Within DFT (PBEsol), the band of the Si-Cl stretch of Cl bonded to Si (one mode per cell) at the reacting site before the step SiCl2(g) + Cl* → SiCl3* (at a surface Si atom) on Cl-covered Si(110) surface (1.3 nm² supercell) is found to have a harmonic vibrational wavenumber ν̃ of 545 cm-1. Within rev-vdW-DF2, the band of the Si-Cl stretch of Cl bonded to Si (mixed with the skeletal bend at Si bonded to two C, Cl and O; one mode per cell) at the reacting site after the step O-H* + SiMe3Cl → O-SiMe2Cl* + CH4 on α-cristobalite SiO2(101) with 4.9 single silanols per nm² (1.6 nm² cell) (remark: such values missed their lab check in r2SCAN+rVV10; the product may have lower forms) is found to have a harmonic vibrational wavenumber ν̃ of 439 cm-1.